With SevenNet-0 (machine-learned potential), we obtain for Li₂NbAsO₆ in R3, #146 a bulk modulus of 72 GPa.